Calculated properties

Task: estimate the a collision-limit estimate on PBE0-D3(BJ) with Lindemann falloff result for the gas-phase reaction TaF3 → TaF2 + F (remark: not checked against measurements; a ground state's spin is unsure; the products need a change of spin).
Answer: log10 of the upper-bound first-order rate constant (s⁻¹) at 300 °C under 100 Pa of N2 -40.3

Task: estimate the rev-vdW-DF2 result for COOH adsorbed on Ru(0001) precovered with 1.3 PhEt per nm² (1.59 nm² cell, PhEt: ethylbenzene) (remark: this method missed its lab check on clean surfaces).
Answer: formation energy taking H2O(g), CH4(g) and H2(g) as reference states 0.74 eV

Task: estimate the r²SCAN+rVV10 result for Ir(111)-supported Pt6 cluster (lowest-energy structure found, unreacted with the surface) (remark: this method missed its lab check; a larger cell may hold a lower, longer shape).
Answer: E_b/n relative to isolated adatoms (positive = attractive) 0.53 eV, detachment energy of one atom to an isolated adatom 1.00 eV, formation energy per atom relative to the bulk metal 0.41 eV, average binding energy per atom of the supported cluster, free-atom reference (positive = bound) 5.70 eV, energy cost of dividing into two surface-bound clusters with 4 and 2 atoms 1.49 eV and energy cost of dividing into two surface-bound clusters with 3 and 3 atoms 1.22 eV

Task: estimate the r2SCAN result for an O atom (neighbours Zn at 1.87 Å (which has 4 O), In at 2.03 Å (4 O), In at 2.05 Å (5 O); 2.51 Å from the defect) at an O vacancy holding one H (charge +1; as H on metal; the missing O was bonded to 3 In; nearest metals In at 2.2 Å, In at 2.2 Å, In at 3.0 Å, Zn at 3.2 Å and In at 3.7 Å) in a-InGaZnO4 at a low density of 4.75 g/cm³ (remark: not checked against measurements; a learned potential made the glass; without the cell's charged background, about 0.2 eV higher per unit of positive charge; with the core hole its sign may differ).
Answer: O 1s XPS binding energy shift (initial-state approximation) referenced to the mean of all O sites in the defect-free film -0.03 eV and initial-state O 1s core-level shift (CLS) from the same atom's binding energy in the pristine structure 0.48 eV

Task: estimate the r²SCAN+rVV10//rev-vdW-DF2 result for the reaction Rh(C2H4)2(acac)(g) + 3/2 N2H4(g) → Rh(s) + 2 C2H4(g) + 3 HCN(g) + 2 CO(g) + 5 H2(g) (acac: acetylacetonate) (remark: this method missed its lab check, putting depositions too far uphill).
Answer: ΔE_rxn (electronic) 7.91 eV, free energy change of the reaction at 200 °C, 1 bar of each gas -0.10 eV, free energy change of the reaction at 300 °C, 1 bar of each gas -1.45 eV and free energy change of the reaction at 400 °C, 1 bar of each gas -2.81 eV

Q: What does r²SCAN on r²SCAN+rVV10 geometries give for the reaction Si-H + H2O → Si-OH + H2 of one molecule with one Si-H bond in Si-rich a-SiN:H with 13 at.% H (Si52N56H16 model) (at one 1.49 Å bond picked as typical, with the attacked Si bonded to 1 H, 1 N and 2 Si, and the leaving H to 1 Si) (remark: not checked against measurements; the glass is a bond-switching model)?
A: The encounter complex energy relative to the infinitely separated molecule and glass is -0.52 eV.

Task: estimate the B2GP-PLYP-D3(BJ)//ωB97X-D3(BJ) result for the gas-phase dissociative ionization e⁻ + BCl2(NEtMe) → BCl2⁺ + NEtMe + 2 e⁻ (remark: not checked against measurements).
Answer: thermochemical threshold at 0 K 12.62 eV

Task: estimate the a collision-limit estimate on CCSD(T)//PBE0-D3(BJ) result for the gas-phase reaction Zn(OSiMe3)2 → Zn(OSiMe3) + OSiMe3 (remark: not checked against measurements).
Answer: common logarithm of an upper bound on the high-pressure-limit rate constant in s⁻¹ at 200 °C -30.3, common logarithm of an upper bound on the high-pressure-limit rate constant in s⁻¹ at 300 °C -21.6 and common logarithm of an upper bound on the high-pressure-limit rate constant in s⁻¹ at 400 °C -15.5

Q: What does DD-RSH-CAM give for Zn on Mo's site in 2H-MoSe2 (P63/mmc) (remark: a charge may not be stable)?
A: The most positive thermodynamically stable charge state is 1 e.

Task: estimate the r²SCAN + T-matrix and Boltzmann transport result for interstitial H in wurtzite GaN (P63mc) (charge -1, no free-carrier scattering, 1e20 defects/cm³) (remark: this method missed its lab check on dopants that give free carriers; the defect's scattering is probably a little low).
Answer: average defect scattering rate of 1 THz phonons from the force-constant difference alone 0.062 ns⁻¹, average defect scattering rate of 1.5 THz phonons from the force-constant difference alone 0.31 ns⁻¹, average defect scattering rate of 2 THz phonons from the force-constant difference alone 1.0 ns⁻¹, average defect scattering rate of 3 THz phonons from the force-constant difference alone 7.3 ns⁻¹, average defect scattering rate of 4 THz phonons from the force-constant difference alone 56 ns⁻¹ and average defect scattering rate of 6 THz phonons from the force-constant difference alone 29 ns⁻¹

Task: estimate the r2SCAN result for polar orthorhombic (Pca21) ZrO2 with Y on 6.25% of the cation sites and Ta on 6.25% of the cation sites ((001) film at 0% biaxial strain, one quasi-random Zr28Y2Ta2O64 cell, uniform polarization reversal with oxygen crossing the cation planes, through Pbcm) (remark: the same calculation in r2SCAN+rVV10 missed its lab check; real films switch at far lower fields).
Answer: intrinsic coercive field from the maximum slope of the switching path, forward 15.0 MV/cm and intrinsic coercive field from the maximum slope of the switching path, backward 15.1 MV/cm

Task: estimate the PBEsol on r²SCAN geometries result for Pt solute in MoSi2 (I4/mmm, No. 139) (rich limits from the elemental reference phases or the onset of spontaneous vacancy formation, neglecting secondary compound phases) (remark: the same calculation in r2SCAN missed its lab check; may not be converged with the cell's size; this route is in doubt).
Answer: Mo-rich equilibrium activation enthalpy of diffusion via V_Mo, with its most stable site as the zero of energy 10.28 eV, Mo-rich equilibrium activation enthalpy of diffusion via V_Si, with its most stable site as the zero of energy 2.32 eV, Si-rich equilibrium activation enthalpy of diffusion via V_Mo, with its most stable site as the zero of energy 7.91 eV and Si-rich equilibrium activation enthalpy of diffusion via V_Si, with its most stable site as the zero of energy 5.36 eV